Simulation summary

With PET-MAD-S 1.6 (machine-learned potential), we obtain for ZnCdS2 in Pmc21, orthorhombic (remark: without LO-TO splitting) a highest Γ-point phonon frequency of 323 cm-1.
Calculations on Nb5Ti5Ge6 in Amm2, orthorhombic (uniaxial [100] strain of +1.2%) with GGA-PBE yield a density of states within about 0.4 eV of the Fermi energy of 0.728 states/eV per atom.
Calculations on AlB2-type NbB2 in P6/mmm, hexagonal (uniaxial [0001] strain of -2%) with GGA-PBEsol yield an average transverse strain of 0.564 %.
With AM05, we obtain for HfSiC2 in P3m1, trigonal (uniaxial [0001] strain of +2%) a CBM effective mass of 0.37 mₑ.
With r2SCAN+rVV10, we obtain for InFe3O6 in R3, rhombohedral (lattice fixed to that of Fe3GaO6) a largest local spin magnetic moment μ_spin of 4.017 μB.
With HSE06@PBE, we obtain for Sn2LaRbO6 in P4/mmm, tetragonal (-0.75% (100) biaxial strain) a calculated E_g of 3.1 eV.
Calculations on HfSnSi2O8 in Cmmm, orthorhombic (lattice fixed to that of SnGeSi2O8) with GGA-PBE (remark: without LO-TO splitting) yield a highest Γ-point phonon frequency of 924 cm-1.
Calculations on VWS2Te2 in P-6m2, hexagonal with DFT-LDA yield a total magnetic moment per atom of 0.1 μ_B/atom.